Computed values

| compound | space group | functional | volume [Å³ per atom] |
|---|---|---|---|
| HfZrNbN₃ | P3m1 | PET-OMat-S (machine-learned potential) | 11.6 |